Calculated properties

compound	space group	theory	CBM effective mass [m0]
C10H24CoN2O16S2	P-1, triclinic	r²SCAN+U+rVV10	5.60
Br6 Cs2 Pb1 Sr1	P4/mmm, tetragonal	r²SCAN+rVV10	0.30
BaSeF6	R-3m	r2SCAN meta-GGA	1.50
F4 Pt1	Cmce, orthorhombic	r²SCAN+rVV10	2.10